r2SCAN+rVV10 predicts that non-crystalline Si0.52La0.29Zr0.19O1.03N0.55 (remark: a learned potential made the glass) has an average La Born effective charge Z* of 4.14 e, an average N Born effective charge Z* of -2.65 e, an average O Born effective charge Z* of -2.24 e, an average Si Born effective charge Z* of 3.23 e and an average Zr Born effective charge Z* of 4.59 e.

r2SCAN+rVV10 gives non-crystalline (Ga2O3)0.302(Bi2O3)0.286(TeO2)0.413 (remark: a learned potential made the glass) an average Bi Born effective charge Z* of 4.09 e, an average Ga Born effective charge Z* of 3.06 e, an average O Born effective charge Z* of -2.26 e and an average Te Born effective charge Z* of 3.91 e.